At the WC level, TiIr2Au (P4/mmm) shows a volume of 14.9 Å³/atom.
At the PET-OMAD-S (machine-learned potential) level, Sc3TaN4 (Cmmm) shows a lowest optical phonon at the zone centre (negative if imaginary) of 171.9 cm⁻¹.
At the r2SCAN+rVV10 level, GeNb3C3Sn (Pmm2) (+1% biaxial strain in the (001) plane) (remark: without LO-TO splitting) shows a highest zone-center phonon of 656 cm-1.
At the MACE-MPA-0 (machine-learned potential) level, Pb3SrO4 (Cmmm) shows an elastic Debye temperature of 260.7 K.
At the r2SCAN+rVV10 level, YTeH (P-6m2) (-1.2% uniaxial strain along [0001]) shows a theoretical band gap of 1.84 eV.
According to PBEsol on HSE06 bands+SOC, YSc2InN4 (P4mm) (+0.75% biaxial strain in the (001) plane) has a hole mobility at 300 K (mean over directions) of 117.4 cm²/(V s) and a hole mobility at 300 K (in the strained plane, on average) of 166.9 cm²/(V s).
At the r2SCAN meta-GGA level, PdAg (Pm-3m) (remark: without LO-TO splitting) shows a highest zone-center phonon of 179 cm-1.
At the HSE03 level, GaAlNP (P3m1) (+1.5% [0001] uniaxial strain) shows a theoretical band gap of 0.00 eV.
According to MS2, PtNi2Al3 (P4/mmm) has a formation energy of -0.75 eV/atom.
At the HSE06 hybrid DFT level, Mg3BN3 (P4/mmm) (biaxial ε_∥ = +1%, (001) plane) shows a theoretical smallest direct gap of 1.400 eV.
According to HSEsol, RuAl2 (I4/mmm) (-0.75% [110] uniaxial strain) has a volume of 13.3 Å³/atom.
According to DFT (PBEsol), CuPt-ordered GaP0.5As0.5 has an elastic Debye temperature of 377.2 K.
According to WC, L12 FePd3 (at a pressure of 5 GPa) has a magnetic moment of 1.08 μB/atom. In the lab, FePd3 (Cu3Au type (L1_2), Pm-3m) at ambient pressure shows a saturation moment per atom of 0.975 μB.
At the DFT (PBEsol) level, Y10PN (P2/m) (+3% biaxial strain in the (001) plane, other dimensions held) (remark: without LO-TO splitting) shows a highest zone-center phonon of 369 cm-1.
At the HSE06 hybrid DFT level, SrTe (P63/mmc) (at a pressure of 4.5 GPa) (remark: without LO-TO splitting) shows a highest zone-center phonon of 182 cm-1.
According to MACE-MPA-0 (machine-learned potential), YCoAl2 (Cmcm) (at the lattice parameters of YCoIn2) has a lowest optical phonon at the zone centre (negative if imaginary) of 88.20 cm⁻¹.
At the MACE-MPA-0 (machine-learned potential) level, W2Ni (Cmmm) shows a lowest optical phonon at the zone centre (negative if imaginary) of 86.70 cm⁻¹.
At the r2SCAN meta-GGA level, Be4Te3Se (Amm2) (+3% biaxial strain in the (010) plane, other dimensions held) shows a lowest optical phonon at the zone centre (negative if imaginary) of 36.47 cm⁻¹.
At the r2SCAN meta-GGA level, MoN (P63/mmc) (-0.75% [0001] uniaxial strain) shows a resistivity at 300 K of 18.8 μΩ cm.
At the r2SCAN meta-GGA level, monoclinic HfO2 (P21/c) (at 6 GPa) shows a longest distance from O to its first shell of neighbours of 2.211 Å and a change in volume of -3.327 %.
At the r2SCAN meta-GGA level, Hg6S3Se2Te (P31m) shows a density of 7.643 g/cm³, a mean distance to the nearest neighbour of 2.610 Å, a lattice constant a of 7.486 Å, a lattice constant c of 7.097 Å and a mean distance from the Hg site to its 4 nearest neighbours of 2.655 Å.
According to DFT (PBEsol), InB3AsPSb2 (P1) has a longitudinal speed of sound in a polycrystal of 5.694 km/s, a transverse speed of sound in a polycrystal of 3.391 km/s and an elastic Debye temperature of 425.9 K.
According to r2SCAN meta-GGA, Mg2SnPb3As4 (Pm) has a bulk modulus of 36 GPa.
According to DFT (PBEsol), Na2LiFe3O6 (C2/m) has a density of states within about 0.4 eV of the Fermi level of 0.602 states/eV per atom, a spin polarisation near the Fermi level of -79.26 % and a largest spin moment on one atom of 2.614 μB.